Calculated properties

| Crystal | Space group | Functional | Minimum optical phonon frequency ω_min at the Γ point (imaginary modes negative) [1/cm] |
|---|---|---|---|
| orthorhombic Sc5PTe4 | Immm, No. 71 | DFT-PBEsol | 39.41 |